DFT results

AcNb$_3$O$_9$ (space group Pna2$_1$); DFT-r2SCAN; magnetic moment: 0.0 μ_B/atom
iron sesquioxide (Fe$_2$O$_3$) (space group Imma); r2SCAN+U; ΔE$_f$: -1.7 eV per atom [expt.: Fe2O3 (hematite, R-3c): formation enthalpy -824.4 kJ/mol, or -1.709 eV/atom (298 K)]
ordered Mg$_{0.25}$Cd$_{0.25}$Zn$_{0.5}$S (space group Pmm2); DFT-r2SCAN; bulk modulus B$_0$: 68 GPa
Mg$_4$InPTe$_4$ (space group Cmc2$_1$); DFT-HSE06; computed smallest valence-to-conduction band separation at the same k-point: 2.75 eV; mass density: 3.91 g/cm^3; energy relative to the most stable decomposition products: 32 meV atom⁻¹
Mo2Ti6Sc2NaN11 (space group R-3m); DFT-r2SCAN; atomic volume: 10 Å³ per atom
CuSc$_{23}$Se$_{24}$S$_{24}$ (space group P1); DFT-HSE06; computed band gap: 0.5 eV
SrPb$_2$Ir$_3$O$_{11}$ (space group Pn-3); DFT-r2SCAN; atomic volume: 13 Å³ per atom
MgCdTe2 (space group P-4m2), (001) surface; DFT-r2SCAN; surface energy: 0.4 J/m²